Simulation summary

According to vdW-DF, fluorite-type CoSi2 [Fm-3m] (-3% biaxial strain in the (001) plane) (remark: without LO-TO splitting) has a highest phonon wavenumber at q = 0 (without LO–TO splitting) of 337 cm-1.
According to PW91, cubic NbN (remark: without LO-TO splitting) has a highest phonon wavenumber at q = 0 (without LO–TO splitting) of 378 cm-1.